{"compound": "In3Cu8Mg", "space_group": "#8", "system": "germanium incorporated on the indium sublattice (next to 12 Cu, 1 In and 3 Mg), 1-in-9 replacement", "method": "r²SCAN", "average DOS within approximately ±0.4 eV of the Fermi level [states/eV per atom]": 0.315}